First-principles data

rVV10 run on SSeSn4Te4 (space group #10) (remark: without LO-TO splitting) finished: highest phonon wavenumber at q = 0 (without LO–TO splitting) = 156 1/cm
PBEsol run on K2Li2Te4Ti (space group #21) (remark: without LO-TO splitting) finished: highest phonon wavenumber at q = 0 (without LO–TO splitting) = 387 1/cm